Ga6Al2PNAs6 (space group Amm2) by HSE (remark: doubtful) -> calculated band gap Eg 0.28 eV